Computed values

## m-HfO2, ruthenium in an interstitial position (Ru_i), overall spin moment 2 μB when the defect charge is +2, 1 μB when it is +1
HSE06 results
remark: the spin is unsure; such energies were too low in their lab check
vertical emission energy if radiative (electron capture at charge +2): 2.15 eV
vertical photoionization energy (electron release from charge +1): 3.88 eV